| Compound | Symmetry | Case | Functional | Computed electronic band gap [eV] | observed |
|---|---|---|---|---|---|
| trigonal As2HfSe2 | P-3m1 | - | DFT-HSE06 | 0.00 | - |
| Cs2AgCoF6 | Fm-3m | - | DFT-HSE06 | 4.12 | - |
| rhombohedral In2Pd3S2 | R-3m | - | DFT-r2SCAN | 0.00 | - |
| hexagonal GaO3Rh | P6_3/mmc | - | DD-r2SCANH with spin-orbit coupling | 3.57 | - |
| Li2Pt2ZnGe2 | Pmm2 | - | DFT-r2SCAN | 0.00 | - |
| cubic NpO6Rb2Sc | Fm-3m | - | DFT-HSE06 | 2.84 | - |
| monoclinic CaClN3 | P2_1/m | - | DFT-HSE06 | 5.42 | - |
| Ba8HfSn7O24 | I4/mmm | start: r²SCAN | GW (G₀W₀@r2SCAN) | 3.69 | - |
| orthorhombic CrF6Li3 | Pna2_1 | - | r2SCAN+U | 4.27 | - |
| orthorhombic O3Re | Cmcm | - | DFT-r2SCAN | 0.00 | O3Re (phase not stated): band gap 0 eV (metallic, no gap) |
| scheelite-type KO4Tc | - | - | DFT-HSE06 | 4.77 | - |
| chalcopyrite CdP2Sn | - | - | G0W0 with spin-orbit coupling | 1.17 | band gap 1.16 eV (chalcopyrite) |